When Li4WO5 (space group P-1) is calculated with r2SCAN, the strongest infrared line is 635 cm-1, the strongest infrared line's intensity is 598 km/mol, the total infrared intensity is 7707 km/mol and the highest polar longitudinal frequency is 858 cm-1.
When NaFeF3 (space group Cmcm) is calculated with r2SCAN+U and HSE06, the strongest infrared line is 330 cm-1, the strongest infrared line's intensity is 239 km/mol, the total infrared intensity is 981 km/mol and the highest polar longitudinal frequency is 520 cm-1.
When BaZnO2 (space group P3121) is calculated with r2SCAN, the strongest infrared line is 261 cm-1, the strongest infrared line's intensity is 627 km/mol, the total infrared intensity is 2298 km/mol and the highest polar longitudinal frequency is 630 cm-1.
When Cu2CrS4 (space group I-42m) is calculated with r2SCAN+rVV10 and r2SCAN, the strongest infrared line is 477 cm-1, the strongest infrared line's intensity is 543 km/mol, the total infrared intensity is 774 km/mol and the highest polar longitudinal frequency is 487 cm-1.
When orthorhombic perovskite NaMnF3 is calculated with r2SCAN+U and HSE06, the strongest infrared line is 384 cm-1, the strongest infrared line's intensity is 174 km/mol, the total infrared intensity is 1069 km/mol and the highest polar longitudinal frequency is 501 cm-1.
We ran r2SCAN+rVV10 and r2SCAN on Tl2Nb3Br9 (space group C2/m) and found that its strongest infrared line is 210 cm-1, its strongest infrared line's intensity is 200 km/mol, its total infrared intensity is 1127 km/mol and its highest polar longitudinal frequency is 266 cm-1.
When Mg10FeO11 (space group P-1) is calculated with r2SCAN+U and HSE06, the strongest infrared line is 405 cm-1, the strongest infrared line's intensity is 2843 km/mol, the total infrared intensity is 13212 km/mol and the highest polar longitudinal frequency is 716 cm-1.
We ran r2SCAN on Li2GeF6 (space group P321) and found that its strongest infrared line is 597 cm-1, its strongest infrared line's intensity is 441 km/mol, its total infrared intensity is 2459 km/mol and its highest polar longitudinal frequency is 683 cm-1.